At the HSE06 level, the point defect Ag(i) in Aurivillius-phase strontium bismuth tantalate (Cmc2_1, orthorhombic) shows a nearest-neighbour Ag–O distance, charge state +3 of 1.98 Å and a nearest-neighbour Ag–O distance, charge state +1 of 2.20 Å.

At the r2SCAN level, Ag on La's site in cubic La2O3 (Ia-3) (on the 24d site with 6 O neighbours at a mean 2.45 Å) (remark: this charge state isn't settled) shows a nearest-neighbour Ag–O distance, charge state +3 of 2.03 Å, an Ag displacement from the ideal lattice site, charge state +3 of 0.90 Å, a nearest-neighbour Ag–O distance, charge state 0 of 2.05 Å, an Ag displacement from the ideal lattice site, charge state 0 of 0.90 Å, a nearest-neighbour Ag–O distance, charge state -1 of 2.15 Å and an Ag displacement from the ideal lattice site, charge state -1 of 0.67 Å.

According to DD-RSH-CAM, the point defect Ag(i) in ferroelectric lithium niobate (R3c, rhombohedral) (remark: the guest may have taken a host atom's site) has a nearest-neighbour Ag–O distance, charge state +3 of 2.13 Å, a nearest-neighbour Ag–O distance, charge state +2 of 2.11 Å, a nearest-neighbour Ag–O distance, charge state +1 of 2.22 Å, a nearest-neighbour Ag–O distance, charge state 0 of 2.22 Å and a nearest-neighbour Ag–O distance, charge state -1 of 2.22 Å.

According to r2SCAN, the point defect Ag(Y) in rhombohedral yttrium oxyfluoride (remark: this charge state isn't settled) has a nearest-neighbour Ag–O distance, charge state +3 of 1.97 Å, an Ag displacement from the ideal lattice site, charge state +3 of 0.85 Å, a nearest-neighbour Ag–O distance, charge state 0 of 1.96 Å and an Ag displacement from the ideal lattice site, charge state 0 of 0.87 Å.

At the r2SCAN level, the point defect Ag(Zr) in tetragonal zirconia shows a nearest-neighbour Ag–O distance, charge state +1 of 1.94 Å and an Ag displacement from the ideal lattice site, charge state +1 of 0.28 Å.